First-principles data

1. Rh<sub>12</sub>Mn<sub>2</sub>CrTi [I4/mmm]: PBEsol net magnetization 0.35 μB per atom
2. MnRuBr6 [C2/m], -1.6% biaxial strain in the (010) plane: r2SCAN+rVV10 mean atomic volume 26.6 A^3/atom
3. Bi<sub>2</sub>CoLa<sub>4</sub> [P2<sub>1</sub>/m]: HSE06 formation enthalpy -0.67 eV per atom
4. MnSrNa<sub>2</sub>P<sub>2</sub>O<sub>8</sub> [P-3m1]: r²SCAN largest local magnetic moment (spin contribution) 4.561 μ_B
5. Cl [Cmce]: HSE06+D3(BJ) calculated VBM–CBM gap 3.80 eV
6. Ag<sub>5</sub>F<sub>4</sub>I [I4/m]: HSE06 calculated smallest direct gap 2.204 eV
7. NiRu<sub>5</sub> [Cmmm]: PBEsol density of electronic states g(E) within roughly 0.2 eV on either side of the Fermi level 0.999 states/eV per atom, Hill shear modulus 180.8 GPa, aggregate Young's modulus Y (VRH) 456.3 GPa, Poisson's ratio (Voigt–Reuss–Hill average) 0.262, longitudinal sound speed in the polycrystalline material 6.814 km/s, shear sound speed (polycrystalline) 3.869 km/s
8. FeBe<sub>5</sub> [F-43m], ferromagnetic configuration: N12-SX net magnetization 0.30 μB per atom
9. ReCl6 [P-31m], +1% biaxial strain in the (0001) plane: TASK net magnetization 0.14 μB per atom
10. SnAlAuSe<sub>4</sub> [I-4]: r²SCAN calculated smallest direct gap 1.015 eV
11. Ni<sub>3</sub>Pd<sub>3</sub>Fe<sub>2</sub> [Pmmm], -3% equibiaxial strain in (001): r2SCAN+rVV10 mean atomic volume 12.2 A^3/atom
12. ZnCoRhTa [F-43m], +1.2% equibiaxial strain in (110): PBEsol net magnetization 0.15 μB per atom
13. TaYN<sub>2</sub> [P3m1], P3m1 configuration, 38% heteroatomic pairs: HSE06 (remark: doubtful: it includes the strain energy of another functional's geometry) energy relative to the P63/mmc ordering 132.6 meV per atom
14. Au<sub>2</sub>Ag<sub>2</sub>Pt [Cm]: HSEsol density of electronic states g(E) within roughly 0.2 eV on either side of the Fermi level 0.247 states/eV per atom
15. BiYO<sub>2</sub>Se [Cmcm], +2.4% equibiaxial strain in (100): HSE06 CBM effective mass 0.59 mₑ
16. Al<sub>4</sub>S<sub>4</sub>TeSe [Cm]: rev-vdW-DF2 calculated smallest direct gap 1.108 eV